DFT results

When CH$_4$ on a free-standing graphene monolayer (non-dissociative adsorption, θ = 0.77 nm⁻²) is calculated with rev-vdW-DF2//r2SCAN+rVV10, the binding energy to the surface (negative if bound) is -0.13 eV.

We ran r2SCAN ΔSCF on an In atom (neighbours O at 2.06, 2.11, 2.16, 2.25 and 2.32 Å; H at 1.89 Å; nearest metal In at 3.26 Å; 1.89 Å from the defect) at interstitial H (charge -1; as H on metal; nearest metals In at 1.9 Å, In at 2.0 Å, Ga at 3.0 Å, In at 3.1 Å and In at 3.4 Å) in amorphous In-Ga oxide (In:Ga = 3:1) (remark: not checked against measurements; a learned potential made the glass; usually not the lowest form at this charge; includes a lasting rearrangement of the glass; without the cell's charged background, about 0.2 eV higher per unit of positive charge) and found that its In 3d XPS binding energy shift vs. the mean over In atoms in the defect-free film is -0.51 eV.

We ran PBEsol ΔSCF on r2SCAN+rVV10 geometries on amorphous Si3N4 with 4.3 F and 4.3 NH per nm² (remark: its lab check passed, but had no case like this; one small patch, and a learned potential made the glass; the surface is metastable, as it has a lower form) and found that its bulk-like Si 2p3/2 binding energy at about 5 Å depth (vacuum-level reference, calibrated using one measured line) is 106.86 eV and its bulk-like N 1s binding energy at about 5 Å depth (vacuum-level reference, calibrated using one measured line) is 402.93 eV.

When Sc-doped polar orthorhombic Hf$_{0.5}$Zr$_{0.5}$O$_2$ (Pca2₁) with Sc on 6.25% of cation sites and charge-compensating vacancies on 1.56% of O sites ((111) film, -1% biaxial strain, Hf$_{15}$Zr$_{15}$Sc$_2$O$_{63}$ SQS cell, single domain, axis 1 = long axis, axis 3 ∥ P (fluorite reference)) is calculated with DFT (PBEsol) (remark: not checked against measurements), the e$_{33}$ is -1.34 C/m2, the e$_{31}$ is -1.03 C/m2, the e$_{32}$ is -1.45 C/m2, the e$_{15}$ is -0.15 C/m2 and the e$_{24}$ is 0.72 C/m2.

When the aqueous equilibrium [Mn(H2O)6]²⁺ + C6H5O7³⁻ ⇌ [Mn(C6H5O7)(H2O)4]⁻ + 2 H2O (ligand, in any protonation state: citrate) is calculated with PBE0-D3(BJ)/SMD//B3LYP-D4 with no outer waters (remark: the same calculation in ωB97M-V/SMD missed its lab check; the method's mean absolute error on like measurements is 8.8 log units), the binding constant expressed as log10 K at 25 °C is 15.1.

We ran DD-PBE0 on r2SCAN+rVV10 geometries on rutile-phase TiO$_2$ containing 1 Mg in place of Ti and 2 F in place of O per 8 formula units (most stable ordering identified (C2/m), optimized at zero stress) (remark: not checked against measurements) and found that its calculated band gap is 3.62 eV.

When Ru on Ta's site in amorphous TaN (mean over sites) is calculated with DFT (r2SCAN) (remark: not checked against measurements; a learned potential made the glass), the E$_{sub}$ (vs. bulk Ru and bulk Ta) is 2.38 eV.

When gaseous La(iPr-fmd)2⁻ (singlet, anion of: bis(N,N'-diisopropylformamidinato)lanthanum) is calculated with ωB97X-D3(BJ), the net atomic charge of lanthanum in the Hirshfeld scheme is 0.10 e and the Hirshfeld charge on each N,N'-diisopropylformamidinato ligand is -0.55 e.

When a surface Si atom (bonded to 3 Si, and to C of the adsorbate; 0.3 Å below the adsorbate-free surface's top heavy atom) beside intact adsorbed RuCp2 on bare Si(100) slab with p(2×2) dimer buckling (adsorbate coverage of 0.85 per nm²) is calculated with PBEsol ΔSCF on r2SCAN+rVV10 geometries (remark: its lab check passed, but had no case like this; partly dissociated, with a bond stretched by over 18%), the Si 2p3/2 XPS binding energy referred to the vacuum level of the surface before adsorption and calibrated to a single measured peak is 104.18 eV and the Si 2p3/2 BE shift from the substrate signal is -0.16 eV.

When vacant O site near the boundary between Al$_2$O$_3$ and Al$_{0.25}$Ga$_{0.75}$N(0001) (Al$_2$O$_3$/Al$_{0.25}$Ga$_{0.75}$N interface #1 (Ga-polar, (0001)), 2.7 Å on the amorphous Al$_2$O$_3$ side, bonded to 4 Al, E$_F$ at the valence-band top of Al$_{0.25}$Ga$_{0.75}$N, O$_2$ molecules as reference) is calculated with hybrid DFT (HSE06) (remark: one site in one model; not converged with the cell's size; a lower structure may be missing; not checked against measurements), the E$_f$ (q = +2) is -1.22 eV.

When La substituting for Ru in an amorphous SiO$_2$ capacitor with Ru(0001) electrodes and 1.1 additional O atoms per nm² (site coordinated to 1 O and 9 Ru, 1.2 Å from the electrode's surface plane at interface 1, 10.5×10¹³ cm⁻²) is calculated with DFT (r2SCAN) (remark: one site in one model; the defect moves or rebonds away from this site; another form of the defect shifts it differently; only its sign was checked against measurements), the shift of the metal/oxide barrier for electrons (positive toward higher effective work function) is -0.69 eV.

We ran ωB97X-D3(BJ) on gaseous BMe3(NH3)⁺ (doublet, cation of: amminetrimethylboron) and found that its net atomic charge of boron in the Hirshfeld scheme is 0.19 e, its least positive Hirshfeld charge on one methyl ligand is 0.01 e, its most positive sum of stockholder (Hirshfeld) atomic charges over one methyl ligand is 0.27 e, its ammine ligand charge (Hirshfeld) is 0.53 e, its unpaired spin population on boron from Hirshfeld analysis is 0.15 and its minimum Hirshfeld spin population on a single methyl ligand is 0.07.

When an O atom (bonded to 3 In and 1 Ga at 2.05 to 2.21 Å) in amorphous InGaZnO4 of low density (5.53 g/cm³) (defect-free, quenched sample 2) is calculated with r2SCAN with semicore states (remark: such values missed their lab check; a learned potential made the glass), the ¹⁷O quadrupolar coupling constant C_Q is -1.99 MHz.

We ran DFT (LDA) on monoclinic (P21/c) HfO2 with Gd on 12.5% of the cation sites and Ta on 12.5% of the cation sites (stress-free, one quasi-random Hf24Gd4Ta4O64 cell) (remark: not checked against measurements) and found that its direction-averaged optical permittivity is 5.10.

We ran rev-vdW-DF2 on the reaction CoCp2* → Co(cyclo[CCHCHCHCH])(Cp)* + H* on Al/Co-terminated CoAl(110) and found that its carbon-hydrogen distance in the activated complex (bond being broken) is 1.48 Å, its TS imaginary mode frequency with a frozen slab (absolute value) is 664 cm-1, its q$_{ads}$(TS), net Bader charge is -0.22 e and its ΔZPE‡ (forward) is -0.07 eV.

We ran DFT (r2SCAN) on oxygen vacancy in amorphous In–Ga–O (In:Ga = 1:5) (structure 7, 180 atoms per cell, E$_F$ = E$_C$, μ = ½E(O$_2$)) (remark: a learned potential made the glass; not checked against measurements) and found that its sum of the lowest formation energy and the long-range migration barrier, charge +2 is 4.00 eV.